Calculated properties

Ga dangling bond with N_3 back-bonding and an added S, near the SiO2/GaN interface on the polar faces, 0.7 Å inside GaN from interface 1, SiO2/GaN on the (0001) Ga face
functional: HISS
remark: one site in one model; shallow levels aren't counted; a lower structure may be missing; the passivant also bonds to other atoms; the passivant doesn't stay bonded at the defect; the defect moves or rebonds away from this site; its rebonding leaves an atom further out short of a bond; its depth differs with its charge
stable charge state at the VBM of GaN: 5 e
stable charge state at the CBM of GaN: -1 e

near-interface O interstitial at Al2O3 on GaN(0001), d = 2.9 Å into a-Al2O3 from interface 2 (GaN N face (000-1) / Al2O3), 2×Al + 1×O in the 0 state, 4×Al in the -2 state
functional: r²SCAN
remark: one site in one model; shallow levels aren't counted; its depth differs with its charge
stable charge state at the VBM of GaN: 0.00 e
stable charge state at the CBM of GaN: -2 e

oxygen vacancy near the HfO2/GaN(0001) interface, 0.8 Å deep in a-HfO2 on Ga-face GaN (0001), interface 1
functional: HSE
remark: one site in one model; shallow levels aren't counted; includes a wider rearrangement of the stack; a lower structure may be missing
stable charge state at the VBM of GaN: 2 e
stable charge state at the CBM of GaN: 0.00 e

N vacancy near the interface of Si3N4 on the polar faces of GaN, 0.8 Å into the GaN from interface 2 (N-face (000-1) GaN against Si3N4), site bonded to 3 Ga + 1 Si
functional: r²SCAN
remark: one site in one model; shallow levels aren't counted
stable charge state at the VBM of GaN: 1 e
stable charge state at the CBM of GaN: -1 e

gallium vacancy in the vicinity of the interface between a pseudomorphic Al0.25Ga0.75N layer and GaN(0001), 1.6 Å into GaN from interface 2, N-face GaN (000-1) / Al0.25Ga0.75N, 4-fold N coordination
functional: r²SCAN
remark: one site in one model; shallow levels aren't counted; the defect moves or rebonds away from this site
stable charge state at the VBM of GaN: 3 e
stable charge state at the CBM of GaN: -3 e

single nitrogen vacancy near the interface of fully strained Al0.5Ga0.5N on (0001)-oriented GaN, depth 6.1 Å in GaN, interface 2 = N-polar (000-1) GaN meeting Al0.5Ga0.5N, 4 Ga nearest neighbours
functional: TASK
remark: one site in one model; shallow levels aren't counted
stable charge state at the VBM of GaN: 1 e
stable charge state at the CBM of GaN: -1 e